DFT results

compound	space group	system	functional	result
AuBr₃Rb	C2/m	-	r2SCAN+rVV10	density 5.35 g/cm³; cohesive energy 2.78 eV/atom
AsNi₃O₆	P1	-	r2SCAN+U	density 6.05 g/cm³
BaGe₄Ru	I4/mcm	-	r²SCAN	density 6.34 g/cm³; energy above competing phases 133 meV/atom; cohesive energy 4.29 eV/atom; states at Fermi level 0.18 per eV per atom
RhSnU	P-62m	-	r²SCAN	density 11.89 g/cm³; energy above competing phases -77 meV/atom; cohesive energy 5.37 eV/atom; states at Fermi level 0.83 per eV per atom
ThCo2B2	Fddd	-	r²SCAN	density 9.83 g/cm³; cohesive energy 5.99 eV/atom; states at Fermi level 0.505 per eV per atom
Ba₄LaLi₁₂	Pmm2	-	r²SCAN	density 2.25 g/cm³; energy above competing phases 50 meV/atom; cohesive energy 1.77 eV/atom; states at Fermi level 0.63 per eV per atom
Br₉Cs₂Rb₅Tl₂	Amm2	-	r2SCAN+rVV10	density 3.76 g/cm³; energy above competing phases 80 meV/atom; cohesive energy 3.01 eV/atom
Cs2RbAg3Sb2	R-3m	-	r2SCAN+rVV10	density 5.36 g/cm³; energy above competing phases 33 meV/atom; cohesive energy 2.57 eV/atom
Al₃CrO₆	R-3c	-	r2SCAN+U	density 4.31 g/cm³; energy above competing phases 16 meV/atom
Ti5As3	P63/mcm	-	PBE	density 6.02 g/cm³; energy above competing phases 26 meV/atom; cohesive energy 5.28 eV/atom; states at Fermi level 1.32 per eV per atom
NiO₂Sr	Fd-3m	-	r2SCAN+U	density 5.91 g/cm³; energy above competing phases 179 meV/atom
MnSn2F6	Pnnm	-	r2SCAN+U	density 4.33 g/cm³; energy above competing phases 18 meV/atom
Au₂Nb	P6/mmm	-	PBE	density 15.36 g/cm³; energy above competing phases -59 meV/atom; cohesive energy 4.51 eV/atom; states at Fermi level 0.30 per eV per atom
Ho₅In₃	Pbam	no spin	r²SCAN	density 8.74 g/cm³; states at Fermi level 0.689 per eV per atom
Cl₆CuFeRb₂	I4/mmm	-	r2SCAN+U+rVV10	density 3.49 g/cm³; energy above competing phases 11 meV/atom
Co₇Ni	P6₃/mmc	-	r²SCAN	density 9.16 g/cm³; energy above competing phases 22 meV/atom; cohesive energy 4.71 eV/atom; states at Fermi level 0.75 per eV per atom